K₂Dy(CO₃)(PO₄) (P2₁/m), (001) surface plane
functional: r²SCAN
remark: 4f levels left out
E_vac − E_VBM: 4.20 eV

MnGa2Se4 (I-42m)
functional: HSE06
phonon mean-free-path at a normalised accumulated thermal conductivity of 0.5 at 300 K (Peierls–Boltzmann equation, HSE06): 89.7 nm
HSE06-BTE ratio of four-phonon to total scattering for heat-conducting modes at T = 300 K: 9.2 %

Rb₂Fe₂TiMo₆O₂₄ (P1̄)
functional: r2SCAN+U
elastic shear modulus: 17 GPa
elastic modulus (E): 42 GPa

Sc₄SbS₂ (Cmcm)
functional: r²SCAN
photon-energy span of the hyperbolic band: 0.00 eV
C*ab: 12
color coordinate L*: 72
a* (redness/greenness): 0.00
b*: 12
lowest principal plasma energy: 1.79 eV

Cu3SbSe3 (P212121)
functional: r2SCAN+rVV10
bulk modulus K: 43 GPa

Er₂Rh₁₂Ge₇ (P6̄), (213̄1) surface plane
functional: r²SCAN
surface energy γ: 1.76 J/m^2

CaCdSi₂P₄ (I4̄)
functional: r2SCANh
calculated minimum direct energy gap: 1.70 eV
calculated SOC-corrected band gap: 1.70 eV
density ρ: 3.17 g/cm^3
signed distance to the hull of all other phases (positive above): 78 meV/atom

In2PbTe (I-42d), (111) surface
functional: r2SCAN+rVV10
surface energy γ: 0.43 J/m^2